HfScCu2Si2 (space group P2_1/m) | PET-OMAD-S (machine-learned potential) | heat of formation -0.69 eV/atom
CaNi3SiGe3O12 (space group R-3) | MS1 | maximum local spin moment 0.000 μ_B
V2CrSi6 (space group C222), under biaxial strain of +2% in the (100) plane | DFT-r2SCAN | atomic volume 12.6 Å^3/atom
TaCo (space group Pm-3m), under biaxial strain of -2% in the (001) plane | DFT-r2SCAN (remark: not the ground state; doubtful) | atomic volume 14.2 Å^3/atom